Calculated properties

Crystal  Symmetry  System  Theory  Remark  Result
C8H12MnN10O2  Cc  (0 1 0) slab, H-terminated, with H, 2 H, C2N (out of C2ON3), N, H, C, CN, H, ON2 (out of C2ON3) and H beneath  r2SCAN+rVV10  -  surface formation energy 0.38 J/m²
ThNF  R-3m  O on F's site  HSE06  -  (0/-1) level relative to the valence band maximum 0.04 eV; (0/-1) level's depth below the conduction band minimum 3.24 eV
ZrTe1.481S0.519  P-3m1  statistically disordered mixed crystal  r2SCAN+rVV10  -  average first-neighbour Zr–Te interatomic distance 2.91 Å; average first-neighbour Zr–S interatomic distance 2.57 Å
HgCd2O3  Imm2  (1 1 0) slab, terminated by a half-occupied layer of O, with Cd, O and Cd beneath and, on the other side, terminated by a half-occupied layer of O, with Hg beneath  r2SCAN  -  averaged surface energy E_surf 0.82 J/m²; azimuthally averaged mean surface stress (tensile > 0) 0.0 N/m
Mo2RuB2  Pnnm  dilute La impurity  r2SCAN  it replaces Mo  ΔH_sol at saturation 4.37 eV; misfit volume ΔV 12.9 Å³ per solute atom
sodalite-type Mg4P6N12S  -  As(S) center  r2SCAN with HSE06 band edges  -  300 K emission peak width (FWHM) for capture of a CBM electron by the 0 charge state 0.53 eV
CuGeO3  P2_1/c  (1 0 0) slab, terminated by a half-occupied layer of O, with a half-occupied layer of Ge, a half-occupied layer of O and O beneath  r2SCAN  -  depth of empty surface states below the conduction band minimum 0.34 eV; azimuthally averaged tensile surface stress 2.7 N/m
MgGeSb2  I-42d  Mg on Ge's site  r2SCAN+rVV10 with HSE06 band edges  further charges may be stable  (-1/-2) level relative to the valence band maximum 0.22 eV; (-1/-2) level's depth below the conduction band minimum 0.77 eV
AgCuIn2Te2Se2  C2  (1 1 0) slab, Cu-terminated, with Se beneath, from the bulk band edges  HSE06  -  ionization potential 5.55 eV
ZnSn0.125Ge0.875P2  I-42d  statistically disordered mixed crystal  HSE06  -  theoretical energy band gap 1.88 eV
cubic Ca2Ge  -  Ge(i) center  r2SCAN with HSE06 band edges  further charges may be stable  ZPL energy for hole capture by the +1 charge state 0.61 eV; relaxation energy for hole capture in charge state +1 0.15 eV; PL band maximum ħω_max for radiative capture of a VBM hole in charge state +1 0.46 eV; full width at half maximum of the emission band at room temperature for hole capture at charge +1 0.21 eV
monoclinic HfO2  P21/c  interstitial O, in the growth that favours it most  r2SCAN with HSE06 band edges  -  formation energy (EF = Eg/2) 1.89 eV
4H-SiC  -  P(Si)–B(C) pair  HSE06  -  net spin magnetic moment ms at defect charge +1 1 μ_B; net spin magnetic moment ms at defect charge 0 0 μ_B
PdH2S4O14  P2_1/c  (0 0 1) slab, O-terminated, with O and O beneath  r2SCAN+rVV10  -  surface formation energy 0.31 J/m²
wurtsalt ZnZrN2  P3m1  V(N) center, 1c position, (x, y, z) = (2/3, 1/3, 0.19)  HSE06  further charges may be stable  (+3/+2) level relative to the valence band maximum 0.69 eV; (+3/+2) level's depth below the conduction band minimum 2.52 eV; (+2/+1) level relative to the valence band maximum 0.83 eV; (+2/+1) level's depth below the conduction band minimum 2.38 eV; (+1/0) level relative to the valence band maximum 2.61 eV; (+1/0) level's depth below the conduction band minimum 0.59 eV
δ-BiB3O6  -  Be(B) center, 4a site, fractional coordinates 0.0, 0.82, 0.08, growth limit where the defect forms most readily  r2SCAN with HSE06 band edges  further charges may be stable  formation energy (EF = Eg/2) -0.32 eV